Simulation summary

When a nanosheet of HfS₂Se₂Ti (+1.6% uniaxial strain along the shortest lattice vector) is calculated with DFT (r2SCAN), the strain energy per atom is 2.072 meV atom⁻¹ and the uniaxial membrane stress (negative in compression) is 1.185 N/m. We ran PET-MAD-S 1.6+D3(BJ) (machine-learned potential) on InN₂Sc in C2/m and found that its wavenumber of the lowest-lying optical phonon at the Brillouin zone centre (negative if imaginary) is 122.8 cm⁻¹. We ran WC on a nanosheet of HfS₄Se₂Sn₂ (remark: doubtful) and found that its EA is 5.79 eV. We ran PW91 on CsSr2AsCl2 in P-6m2 and found that its volume per atom is 35.0 Å³ per atom. We ran MACE-MPA-0 (machine-learned potential) on Ba₃O₉SnTa₂ in P6₃/mmc and found that its wavenumber of the lowest-lying optical phonon at the Brillouin zone centre (negative if imaginary) is -119.7 cm⁻¹. When Ti2SiGe in Pmmm (at 20 GPa) is calculated with DFT (PBEsol), the longest Ti bond length in the first coordination shell is 2.737 Å and the volumetric change is -11.45 %. We ran DFT (PBE) on barium monosulfide in P6₃/mmc (starting prototype: NiAs) and found that its density ρ is 4.177 g cm⁻³, its mean NN distance is 3.233 Å, its a-axis lattice constant is 4.456 Å, its c lattice constant is 7.832 Å and its minimum distance from Ba to any other atom is 3.233 Å. In the lab, BaS (Fm-3m) shows a density of 4.25 g/cm³ (given as specific gravity). When CGe₂Hf₂Sn in P3m1 is calculated with rev-vdW-DF2, the near-Fermi-level density of states (DOS, window half-width ≈ 0.2 eV) is 0.512 states/eV per atom.